Computed values

Crystal, Symmetry, Case, Functional, Result
trigonal RhC6N6H3, P-31m, -, PET-OMat-S (machine-learned potential), elastic constant C44 66.17 GPa; Poisson's ratio (Hill average) 0.308; longitudinal speed of sound in a polycrystal 6.381 km/s; transverse speed of sound in a polycrystal 3.361 km/s; elastic Debye temperature 464.7 K
Be2CuInTe4, I-42m, -, DFT (PBEsol), volume 25.7 Å³/atom
tetragonal PdAu6Sn, I4/mmm, -, vdW-DF-C09, energy of formation -0.11 eV/atom
tetragonal Hf2V2SiGe, I4mm, -, r2SCAN meta-GGA, energy of formation -0.73 eV/atom
K2SF2Cl4, I4/mmm, on the lattice of K2SeF2Cl4, r2SCAN meta-GGA, calculated smallest direct gap 2.417 eV
tetragonal Sc2RuFeO6, P4/mmm, -, r2SCAN meta-GGA, density 5.118 g/cm³; mean distance to the nearest neighbour 2.059 Å; lattice constant a 5.416 Å; lattice constant c 3.792 Å; mean distance from the Sc site to its 12 nearest neighbours 2.699 Å
Hf6PdGa2, P-62m, -, mBEEF, volume 19.2 Å³/atom
monoclinic Mn2Co2Al7, C2/m, -, DFT (PBEsol), energy of formation -0.35 eV/atom